Simulation summary

Task: estimate the r2SCAN meta-GGA result for the [1-100] symmetric tilt grain boundary with (11-21) boundary plane in hcp Ru (tensile loading along the GB normal, 0 K, lateral cell constrained, 40 sites, minimum in-plane width 4.7 Å, GBs 13 Å apart, E_cut = 450 eV, strain referred to the clean bicrystal length) (remark: not fully relaxed).
Answer: radius of the largest cavity at a strain of 15%, from its centre to the nearest nucleus 2.6 Å and max. lateral slip, neighbouring atoms, 15% strain 0.8 Å